When the (100) surface of ScIn3GaN5 (space group Imm2) (6.9 Å film) is calculated with PBEsol (remark: doubtful: the cells may differ in a second way, such as a distortion that only some of them made, so their differences needn't come from the stated change), the EA is 4.44 eV. We ran TASK on Pb at the Bi position in TlCu₂BiCl₆ (space group No. 148) (1 out of 4) and found that its net spin magnetic moment per cell is 1 μB and its highest spin magnetic moment among all atomic sites is 0.120 μB. When Pd₄Ni₂Ge₂Si (space group No. 38) is calculated with PBEsol, the formation energy from the elements is -0.59 eV atom⁻¹. When CsTlTe(112̄0) surface (space group No. 156) (7.5 Å thick) is calculated with HISS+SOC, the ionization energy is 3.66 eV. We ran r2SCAN on AgMnSe₂(101̄0) surface (space group No. 164) (13.0 Å thick) and found that its mean NN distance is 2.607 angstrom, its separation of the film's two opposite outermost atomic planes is 12.36 angstrom and its minimum nearest-neighbour distance is 2.553 angstrom. We ran LAK on NbV₃O₁₀ (space group No. 1) (remark: doubtful: it includes the strain energy of another functional's geometry) and found that its E_mix (ref. Nb₂O₅ and V₂O₅, both C2/c) is 5.080 meV per atom. We ran r2SCAN on La₆Ru₂Zn (space group No. 12) and found that its lattice parameter a is 10.50 angstrom, its lattice parameter b is 5.290 angstrom and its c-axis length is 9.243 angstrom. We ran HSE06 on Pd₈CdAu₇Bi₂ (space group No. 8) (remark: doubtful: it includes the strain energy of another functional's geometry) and found that its E_mix (ref. Pd₄Au₄Bi and Pd₄Cd₄Bi, both I4/mmm) is -16.44 meV per atom. We ran PBEsol on Ag at the W position in triclinic copper tungstate (1 out of 4) (remark: not the ground state; doubtful: the moment doesn't fit the electron count, so bands are partly filled on this k-mesh) and found that its electronic DOS in a window of about ±0.4 eV centered on the Fermi energy is 0.413 states/eV per atom, its spin polarization near the Fermi level is -10.74 %, its net spin magnetic moment per cell is 1.936 μB and its highest spin magnetic moment among all atomic sites is 0.601 μB. We ran r2SCAN+SOC on Pt at the Pd position (site 2 of 5) in HfPd₁₂In₃ (space group No. 123) (1 out of 24) (remark: doubtful: it includes the strain energy of another functional's geometry) and found that its ΔE_sub is 0.08 eV. We ran r2SCAN on tantalum arsenide(101̄0) surface (space group No. 194) (17.3 Å thick) and found that its mean NN distance is 2.582 angstrom, its separation of the film's two opposite outermost atomic planes is 16.77 angstrom and its minimum nearest-neighbour distance is 2.486 angstrom. When Au at the Pb position (site 1 of 2) in MgPb₄S₅ (space group No. 12) (1 out of 12) is calculated with PBEsol (remark: doubtful), the ΔE_sub is 1.91 eV. When CoPdGe₂Si₂(112̄0) surface (space group No. 160) (4.0 Å thick) is calculated with HSEsol, the E_vac − EF is 4.65 eV. We ran HSE06 on SrRhCoSi₂(100) surface (space group No. 119) (6.0 Å thick) and found that its calculated band-gap energy is 0.00 eV. When ScPtAgIn(110) surface (space group No. 216) (4.7 Å thick) is calculated with HSE06 (remark: doubtful: it includes the strain energy of another functional's geometry), the surface energy per unit area is 1.09 J m⁻². When the neutral Sr self-interstitial in Sr₂CaAg₂Al₇ (space group No. 12) (36-atom supercell, referenced to the pure elements) is calculated with r2SCAN, the defect formation energy is 2.87 eV.